Compound  Space group  System  Method  Valence band maximum below the vacuum level [eV]
indium gallium aluminum nitride (InGaAl₂N₄)  Cm  (010) slab, 8.1 Å thin film  DFT-PBE  5.45